Simulation summary

With r²SCAN, we obtain for PtCuAl3 (space group I4mm) a volume of 14 Å³ per atom. Calculations on gamma-TiCu with r2SCAN+D3(BJ)-ATM yield a density of states within about 0.2 eV of the Fermi level of 0.576 states/eV per atom and a mean Fermi velocity of 3.946 10⁵ m/s. With HSE, we obtain for ZrSi₃ (space group Pm3̄m, #221) a calculated band gap of 0.0 eV. Calculations on In₈Pb₂AsP₃ (space group Pm, #6) with PET-MAD-S 1.6 (machine-learned potential) yield a lowest optical phonon at the zone centre (negative if imaginary) of 28.76 cm⁻¹. With optB88-vdW, we obtain for ZrTiSe₂S₂ (space group P2/m, #10) (+1.5% equibiaxial strain in (100)) a calculated smallest direct gap of 0.374 eV. With r²SCAN, we obtain for Cu₄MgHgSn₂Se₄Te₄ (space group Amm2, #38) a density of 5.892 g/cm³, a mean distance to the nearest neighbour of 2.524 Å, a lattice constant a of 8.574 Å, a lattice constant b of 8.529 Å, a lattice constant c of 11.89 Å and a mean distance from the Mg site to its 4 nearest neighbours of 2.704 Å. With r²SCAN, we obtain for NbPt (space group Pm-3m) a formation energy of -0.3 eV per atom. With r2SCAN+D3(BJ), we obtain for C₁₀H₉N₃ (space group P1̄, #2) (pressure: 1.5 GPa) (remark: doubtful) an electron effective mass of 7.11 electron masses. Calculations on Ta₄FeP (space group P4/mcc, #124) (+1.2% equibiaxial strain in (001)) with SCAN yield a density of states within about 0.4 eV of the Fermi level of 0.779 states/eV per atom. Calculations on KLaTi₂O₆ (space group Amm2, #38) (initial space group Cm) with PBEsol+U yield a calculated smallest direct gap of 2.540 eV. With GGA-PBEsol, we obtain for Ti₅Pb₄ (space group I4/mmm, #139) a density of 9.820 g/cm³, a mean distance to the nearest neighbour of 2.891 Å, a lattice constant a of 9.861 Å, a lattice constant c of 3.715 Å and a mean distance from the Pb site to its 14 nearest neighbours of 3.192 Å. Calculations on CdHfNbC (space group P2/m, #10) with r²SCAN yield a calculated band gap of 0.0 eV.